aluminum antimonide (#216), fully relaxed (111)[1-10] shear deformation by GGA-PBEsol (remark: not checked against measurements) => engineering shear strain at the peak stress 24.5 %
silicon dioxide (#92), α-cristobalite structure, shear system (001)[010], remaining stresses zero by GGA-PBEsol (remark: not checked against measurements; the functionals may not fail in the same way; the crystal gives way abruptly) => engineering shear strain at the peak stress 4.4 %